Calculations on the (Ge_{Al}–Ca_{Al}) defect complex in α-Al2O3 (charge -1, spin 1/2, about C3 symmetry, nucleus: Ca with 6 O at 2.07 to 2.29 Å, part of the defect, 2.88 Å from the atom with the most spin) with DD-PBE0 on HSE06 geometries (remark: this charge is never the stable one) yield a quadrupole coupling constant e²qQ/h of ⁴³Ca of -5.17 MHz and an integrated spin magnetization in the atom's Voronoi volume of -0.001 electrons. Calculations on the (Ca_{Al}–C_{N}) defect complex in wurtzite AlN (charge -1, spin 1/2, about C3v symmetry, nucleus: Ca with 3 N at 2.19 to 2.20 Å and 1 C at 2.25 Å, part of the defect, 2.25 Å from the atom with the most spin) with r2SCAN on HSE06 geometries yield a quadrupole coupling constant e²qQ/h of ⁴³Ca of -3.85 MHz and an integrated spin magnetization in the atom's Voronoi volume of 0.087 electrons. With HSE06, we obtain for Ca on Ga's site next to Ca on Ga's site in wurtzite GaN [P63mc] (charge -1, spin 1/2, about Cs symmetry, nucleus: Ca with 5 N at 2.20 to 2.93 Å, part of the defect, 2.29 Å from the atom with the most spin) a quadrupole coupling constant e²qQ/h of ⁴³Ca of -4.21 MHz, an electric field gradient asymmetry parameter of 0.02, an integrated spin magnetization in the atom's Voronoi volume of 0.012 electrons, a N_p↑ − N_p↓ in the atom's PAW sphere of 0.003 electrons and a d-orbital spin population in the atom's PAW sphere of 0.007 electrons. Calculations on the Ca_{Hf} defect in baddeleyite-type HfO2 (charge -1, spin 1/2, about C1 symmetry, nucleus: Ca with 7 O at 2.20 to 2.41 Å, part of the defect, 2.28 Å from the atom with the most spin) with r2SCAN on HSE06 geometries (remark: this charge is never the stable one) yield a quadrupole coupling constant e²qQ/h of ⁴³Ca of -1.60 MHz and an integrated spin magnetization in the atom's Voronoi volume of -0.003 electrons. With r2SCAN on HSE06 geometries, we obtain for the (Fe_{Ga}–Ca_{Ga}) defect complex in beta-Ga2O3 (charge +1, spin 3/2, on the Ga site with 6 O at a mean 2.00 Å and the Ga site with 6 O at a mean 2.00 Å, about C1 symmetry, nucleus: Ca with 6 O at 2.14 to 2.35 Å, part of the defect, 3.13 Å from the atom with the most spin) (remark: the ground state is unsure) a quadrupole coupling constant e²qQ/h of ⁴³Ca of -4.24 MHz and an integrated spin magnetization in the atom's Voronoi volume of 0.004 electrons.